Calculated properties

compound; symmetry; system; functional; mean distance to the closest neighbouring atom [Å]; film thickness (nucleus to nucleus) [Å]; min. internuclear distance [Å]
tetragonal Co-Ni-Cu compound Co2NiCu; I-4m2, tetragonal; (1 0 0) facet, 3.5-Å-thick slab; DFT (PBEsol); 2.327; 2.338; 2.283